- Ni3Si0.75Fe0.25 (space group Pm-3m, No. 221), disordered solid solution: DFT (r2SCAN) average nearest-neighbor distance d(Ni–Si) 2.46 Å, average nearest-neighbor distance d(Ni–Fe) 2.47 Å
- ZnP4O11 (space group P-1), (010) surface, ending in O over O, 2 O, P, PO, P and O, from the bulk band edges: hybrid DFT (HSE06) ionization potential 9.99 eV
- Sr0.375Ba0.625Gd2O4 (space group Pnma, No. 62), disordered solid solution: DFT (r2SCAN) mean atomic volume 15.8 Å^3/atom
- Ti0.5Hf0.5B2 (space group P6/mmm), random alloy: DFT (r2SCAN) average nearest-neighbor distance d(Ti–B) 2.44 Å, average nearest-neighbor distance d(Hf–B) 2.46 Å